At the LAK + Landauer transport level, the Σ7 (321) symmetric tilt boundary about [-111] in CsCl-type NiAl with chlorine in place of aluminum (with 3.26 solute atoms per square nanometre) (remark: the same calculation in r2SCAN missed its lab check on pure metals' clean boundaries; the solute changed the boundary's structure; may not be converged) shows an additional specific resistance due to the solute of 0.199 fΩ m², a Sharvin-corrected specific resistance of 0.990 fΩ m², a 1 − T̄ (T̄ = mean electron transmission probability) of 50.8 % and a Landauer–Büttiker conductance per unit area of 0.5133 ×10¹⁵ S/m².

According to PBEsol + Landauer transport, asymmetric Σ75 boundary between bcc Mo grains with (3 -4 0) and (2 -11 10) boundary planes, misorientation 52.2°, with an interstitial F atom (rank 41 among 129 sites, lowest MLIP energy first, solute density 0.67 nm⁻²) (remark: the same calculation in r2SCAN missed its lab check on pure metals' clean boundaries; it moved off that site as it relaxed) has an additional specific resistance due to the solute of 0.039 fΩ m², a Sharvin-corrected specific resistance of 0.945 fΩ m², a 1 − T̄ for electrons incident from the (3 -4 0) grain (T̄ = mean transmission probability) of 53.8 %, a 1 − T̄ for electrons incident from the (2 -11 10) grain (T̄ = mean transmission probability) of 53.1 % and a Landauer–Büttiker conductance per unit area of 0.5658 ×10¹⁵ S/m².